DFT (PBEsol) run on zinc-blende GaN (F-43m), at 6 GPa finished: mean electronic relative permittivity = 5.763 [observed: GaN (zinc blende, F-43m) at ambient pressure: electronic permittivity = 5.35 (single crystal, 300 K)]
DFT (PBE) run on YAl3N4 (Cmmm), +3% biaxial strain in the (001) plane finished: mean electronic relative permittivity = 7.245